Computed values

Calculations on Ca2BC2 in I4/mmm with DFT-PBE yield a total magnetic moment per atom of 0.0 μB per atom.